| formula | symmetry | theory | calculated energy gap [eV] |
|---|---|---|---|
| Al7P5As2 | R3m | HSE06 | 1.92 |